{"compound": "Rb4Al2InGa3", "space_group": "Cm", "method": "HSE06", "energy of mixing from Rb4Al5In and Rb4InGa5 in the Imm2 structure [meV/atom]": -16.94}